Simulation summary

We ran RPBE//rev-vdW-DF2 on the surface reaction Ir(cyclo[CCHCHCHCH])(CH$_2$CHCHCH$_2$)_ads → Ir(CH$_2$CHCHCH$_2$)_ads + cyclo[CCHCHCHCH]_ads on Ir(111) (remark: this method puts whole depositions too far uphill) and found that its ΔE of reaction with adsorbates at infinite separation is 0.20 eV.

We ran rev-vdW-DF2//r2SCAN+rVV10 on the reaction SiMe3(NMe2) → SiMe3* + NMe2* (SiMe3(NMe2) = (dimethylamino)trimethylsilane) on clean Ru(0001) (1.01 nm² supercell) (remark: not checked against measurements) and found that its reaction energy from the separated reactants to the adsorbed products, with the surface annealed is -1.72 eV.

When the dissociation of adsorbed Hf(HN(CH$_3$)$_2$)(NH) into adsorbed Hf(NH) and adsorbed HN(CH$_3$)$_2$ on Hf/N-terminated HfN(100) is calculated with optB88-vdW//rev-vdW-DF2 (remark: this method puts whole depositions too far uphill; the program warned about an electronic state), the ΔE of reaction with adsorbates at infinite separation is 0.05 eV.

We ran r2SCAN+rVV10//rev-vdW-DF2 on scission of CH$_3$CH$_2$NHCH$_3$* into CH$_3$CHNHCH$_3$* and H* on the (100) face of the δ phase of Ni$_2$Si terminated by Ni (axes b < a < c) (remark: not checked against measurements) and found that its ΔE of reaction with adsorbates at infinite separation is 0.46 eV.

When the reaction [C6H13S]* + MoCl5 → Cl* + [C6H13S]MoCl4 at a full inhibitor layer of hexanethiol (bound by HexSH + OH* → C6H13S* + H2O; 4.5 per nm²) on amorphous Al$_2$O$_3$ with 7.2 OH per 100 Å² of surface (1.11 nm² supercell) is calculated with rev-vdW-DF2//r2SCAN+rVV10 (remark: not checked against measurements; one patch of a glass that a learned potential made; the separated products may be too high; the slab has a lower form), the energy of the separated products relative to the separated reactants is -0.23 eV.

When the reaction Sc(acac)* → Sc(CH3C(O)CHC(CH2)O)* + H* on Sc/Si-terminated ScSi(010) (axes c < a < b) (acac: acetylacetonate) is calculated with RPBE//rev-vdW-DF2 (remark: this method puts whole depositions too far uphill; the program warned about an electronic state), the ΔE of reaction with adsorbates at infinite separation is 0.79 eV.

We ran r2SCAN+rVV10 on the reaction O-H* + Ru(EtCp)(dmpd) → O-Ru(EtCp)* + Hdmpd (Ru(EtCp)(dmpd) = (2,4-dimethylpentadienyl)(ethylcyclopentadienyl)ruthenium) at a full inhibitor layer of butylphosphonic acid (bound by BuPO3H2 + OH* → PC4H10O3* + H2O; 0.7 per nm²) on methylated amorphous SiO2 (a model of SiOCH), with 2.8 Si-CH3 and 1.4 OH per nm² (1.45 nm² cell) (remark: not checked against measurements; one patch of a glass that a learned potential made; the slab may have a lower form) and found that its energy of the adsorbed products relative to the separated reactants is 0.41 eV and its energy of the separated products relative to the separated reactants is 1.71 eV.

When the elementary step Al(N(CH$_3$)$_2$)2* + NiCl$_2$* → Al(N(CH$_3$)$_2$)2Cl* + NiCl* on NiAl(110) with mixed Al/Ni termination is calculated with RPBE//rev-vdW-DF2 (remark: this method puts whole depositions too far uphill), the ΔE of reaction with adsorbates at infinite separation is -0.52 eV.

We ran optB88-vdW//r2SCAN+rVV10 on the reaction [C4H9O3P]H* + Hf(NMe2)4 → [C4H9O3P]Hf(NMe2)3* + HNMe2 (Hf(NMe2)4 = tetrakis(dimethylamido)hafnium) at a full inhibitor layer of butylphosphonic acid (bound by BuPO3H2 + OH* → PC4H10O3* + H2O; 5.6 per nm²), less one molecule per cell, on Cu2O(100) with 5.6 bridging OH per nm² (a model of copper's native oxide) (1.43 nm² cell) (remark: not checked against measurements; a surface atom is drawn up, over an unknown barrier; its electronic state is in doubt; other bonds change too; the reference layer relaxed to a lower form) and found that its energy of the adsorbed products relative to the separated reactants is -0.78 eV and its energy of the separated products relative to the separated reactants is -0.21 eV.

When the reaction BH3(g) → BH2* + H* (dissociative adsorption) at the two atoms of one dimer (bare Si and bare Si) on Si(001)-(2×1):Br surface, apart from the reacting sites (2.36 nm² surface cell) is calculated with r2SCAN+rVV10 (remark: not checked against measurements), the ΔE$_{rxn}$ from the separated reactants to the product is -2.32 eV.

We ran r2SCAN+rVV10 on the reaction Si-C + H2 → Si-H + H-C of one molecule with one Si-C bond in OSG network (SiCOH) of composition Si$_{32}$C$_{16}$O$_{48}$H$_{32}$ whose bridging units are 25% CH$_2$ (representative scissile bond of 1.87 Å, attacked Si center bearing 1 O and 3 C, departing C bearing 2 H and 2 Si, angled 109°, 110° and 116° from that bond) (remark: this method missed its lab check on reaction energies; the glass is a bond-switching model) and found that its ΔE$_r$ with respect to the isolated gas molecule and the empty glass host (exothermic if < 0) is 0.37 eV.

When dissociation of adsorbed SiCl$_2$I into adsorbed SiCl$_2$ and an adsorbed I atom on Si-terminated PtSi(011) (axes b < a < c) is calculated with optB88-vdW//rev-vdW-DF2 (remark: not checked against measurements), the ΔE of reaction with adsorbates at infinite separation is -0.39 eV.

We ran RPBE//rev-vdW-DF2 on the surface reaction CH$_2$C* → CHC* + H* on the Si-terminated MnP-type RhSi(011) surface (axes b < a < c) (remark: not checked against measurements) and found that its ΔE of reaction with adsorbates at infinite separation is 0.31 eV.

We ran ωB97M-V//r2SCAN+rVV10 on the reaction CH3* + H* → CH4(g) (recombinative desorption) at two neighbouring top atoms (Ga-CH3 and Ga-H) on H-terminated Al$_{0.25}$Ga$_{0.75}$N(0001) apart from the reaction site (fractional H surface coverage 0.75, slab supercell with 1.04 nm² surface area per side) (remark: not checked against measurements; one random arrangement of the alloy) and found that its ΔE$_{rxn}$ (separated products) is 2.43 eV, its reaction energy, final state = products on the surface before desorption is 2.09 eV and its desorption energy of the gaseous product is 0.34 eV.

When the reaction CH3NH2* → CH2NH2* + H* on Si-terminated IrSi(011) (axes b < a < c) is calculated with rev-vdW-DF2 (remark: not checked against measurements), the ΔE of reaction with adsorbates at infinite separation is 0.40 eV.

When the reaction O-[C3H9Si]* + Ru(EtCp)2 → O-Ru(EtCp)* + [C3H9Si]EtCp (Ru(EtCp)2 = bis(ethylcyclopentadienyl)ruthenium) at a full inhibitor layer of (dimethylamino)trimethylsilane (bound by SiMe3(NMe2) + H* → SiC3H9* + C2H7N; 2.5 per nm²), less one molecule per cell, on amorphous HfO2 with 6.7 OH per nm² (1.19 nm² cell) is calculated with HSE06-D3(BJ)//r2SCAN+rVV10 (remark: not checked against measurements; one patch of a glass that a learned potential made), the energy of the adsorbed products relative to the separated reactants is 3.03 eV and the energy of the separated products relative to the separated reactants is 3.53 eV.

When the reaction MoCp(CO)2(NO)* → Mo(cyclo[CCHCHCHCH])(CO)2(NO)* + H* on Mo(111) is calculated with optB88-vdW//rev-vdW-DF2 (remark: this method puts whole depositions too far uphill), the ΔE of reaction with adsorbates at infinite separation is 0.35 eV.

We ran optB88-vdW//rev-vdW-DF2 on the reaction AlH(Me-amd)* → Al(Me-amd)* + H* on Al/Sc-terminated Al3Sc(111) (Me-amd: N,N'-dimethylacetamidinate) (remark: this method puts whole depositions too far uphill) and found that its ΔE of reaction with adsorbates at infinite separation is 0.09 eV.

We ran r2SCAN+rVV10 on the reaction Mo(NMe2)4 → Mo(NMe2)3* + NMe2* (with one of the surface's O pulled off it and onto the Mo; Mo(NMe2)4 = tetrakis(dimethylamido)molybdenum) on model native oxide of Mo: a-MoO$_3$, 4.1 OH nm⁻² (1.46 nm² supercell) (remark: not checked against measurements; one patch of a glass that a learned potential made) and found that its energy of the adsorbed products relative to the separated reactants is -3.89 eV.

We ran rev-vdW-DF2 on the reaction Co(CH3CH(CH2)CH3)(tmeda)Cl* + H* → Co(tmeda)Cl* + CH3CH(CH3)CH3* on Al/Co-terminated CoAl(110) (tmeda: tetramethylethylenediamine) (remark: this method puts whole depositions too far uphill; a bond is so stretched that an adsorbate may be little more than its pieces) and found that its ΔE of reaction with adsorbates at infinite separation is -0.48 eV.

When the reaction RuO4 → RuO4* (between the inhibitors) at a full inhibitor layer of benzotriazole (bound by benzotriazole → C6H4N3* + ½ H2; 4.7 per nm²), less one molecule per cell, on bare Cu(111) (1.48 nm² cell) is calculated with optB88-vdW//r2SCAN+rVV10 (remark: not checked against measurements; the inhibitors move aside, over an unknown barrier), the energy of the adsorbed products relative to the separated reactants is -2.16 eV.

We ran HSE06-D3(BJ)//r2SCAN+rVV10 on the reaction N-H* + Ru(EtCp)(dmpd) → N-Ru(dmpd)* + EtCpH (Ru(EtCp)(dmpd) = (2,4-dimethylpentadienyl)(ethylcyclopentadienyl)ruthenium) on NH$_2$/NH$_3$-terminated AlN(0001), with NH$_2$ on 3/4 and NH$_3$ on 1/4 of the topmost Al atoms (1.00 nm² supercell) (remark: not checked against measurements; the polar slab has an unscreened field) and found that its energy of the adsorbed products relative to the separated reactants is 2.57 eV, its energy of the separated products relative to the separated reactants is 3.79 eV, its overall reaction energy, separated reactants to separated products (annealed surface) is 0.51 eV and its desorption energy of the gaseous by-product is 1.21 eV.

When the reaction OH* + EtOH → OEt* + H2O (EtOH = ethanol) on amorphous TiO2 with 4.1 OH per nm² (1.46 nm² cell) is calculated with rev-vdW-DF2//r2SCAN+rVV10 (remark: not checked against measurements; one patch of a glass that a learned potential made), the energy of the adsorbed products relative to the separated reactants is -0.66 eV, the energy of the separated products relative to the separated reactants is -0.02 eV and the desorption energy of the gaseous by-product is 0.64 eV.

We ran rev-vdW-DF2 on CHCHC* dissociation to CCHC* + H* on N/Rh(111) with 4.0 N atoms/nm² (surface cell area 1.01 nm²) (remark: not checked against measurements) and found that its ΔE of reaction with adsorbates at infinite separation is 0.53 eV.

When the reaction SiMe3Cl → C3H8ClSi* + H* (by C-H scission, with the H going to the surface's N; SiMe3Cl = chlorotrimethylsilane) on pristine (100) surface of TiN (1.16 nm² supercell) is calculated with optB88-vdW//r2SCAN+rVV10 (remark: not checked against measurements; its electronic state is in doubt), the energy of the adsorbed products relative to the separated reactants is 0.14 eV.

When the elementary step Ta(NH$_3$)F$_4$* → Ta(NH$_2$)F$_4$* + H* on the N-terminated (10$\bar{1}$1) surface of ε-phase TaN is calculated with r2SCAN+rVV10//rev-vdW-DF2 (remark: this method puts whole depositions too far uphill), the ΔE of reaction with adsorbates at infinite separation is -1.13 eV.

We ran optB88-vdW//rev-vdW-DF2 on the decomposition of chemisorbed or physisorbed SiHF to surface-bound SiF and H on Ni/Si-terminated NiSi(111) (remark: not checked against measurements) and found that its ΔE of reaction with adsorbates at infinite separation is -0.66 eV.

We ran HSE06-D3(BJ)//r2SCAN+rVV10 on the reaction Ru(CO)3(dmbd·H)* + H2 → RuH(CO)3(dmbd·H)* + H* (with that H on an atom that held the fragment) on amorphous Ta2O5 with 4.7 OH per nm², carrying the product of O-H* + Ru(dmbd)(CO)3 → O-Ru(CO)3(dmbd·H)* (1.27 nm² supercell) (remark: not checked against measurements; a product has no bond to the surface, and might desorb; one patch of a glass that a learned potential made; other bonds change too; the precursor's own reaction is doubtful; the slab has a lower form) and found that its energy of the adsorbed products relative to the separated reactants is -0.32 eV.

We ran optB88-vdW//rev-vdW-DF2 on the reaction Ru(CH3C(CH2)C(CH2)CH2)(CO)3* → Ru(CO)3* + CH3C(CH2)C(CH2)CH2* on Ru/Si-terminated CsCl-type RuSi(110) (remark: this method puts whole depositions too far uphill) and found that its ΔE of reaction with adsorbates at infinite separation is -0.10 eV.

We ran r2SCAN+rVV10//rev-vdW-DF2 on Co(CH$_2$CHCH$_2$)(CO)* → Co(CO)* + CH$_2$CHCH$_2$* on Co(0001) (remark: this method puts whole depositions too far uphill) and found that its ΔE of reaction with adsorbates at infinite separation is -0.10 eV.

When the reaction F* + H* → HF(g) (recombinative desorption) at neighbouring atoms of two dimers in one row (Ge-F and Ge-H) on Si(001)-(2×1):H surface, apart from the reacting sites (2.36 nm² surface cell) is calculated with RPBE//r2SCAN+rVV10 (remark: not checked against measurements; a state with two lone dangling bonds may have a lower, spin-polarized form), the ΔE$_{rxn}$ (separated products) is 1.67 eV, the reaction energy, final state = products on the surface before desorption is 1.45 eV and the desorption energy of the gaseous product is 0.22 eV.

We ran RPBE//rev-vdW-DF2 on the reaction Al(CH3)2(Cp)* → Al(CH3)2* + (Cp)* on Al-terminated γ-TiAl(110) (remark: this method puts whole depositions too far uphill) and found that its ΔE of reaction with adsorbates at infinite separation is -0.27 eV.